DFT results

crystal	space group	functional	result
Ta4GeP3	C2	r²SCAN	mean distance from Ge to its 6 nearest neighbours 2.580 Å; mean distance from P to its 6 nearest neighbours 2.549 Å
Ni4Ga4SiGe	C2/m	r²SCAN	mean distance from Ge to its 6 nearest neighbours 2.421 Å; mean distance from Si to its 6 nearest neighbours 2.362 Å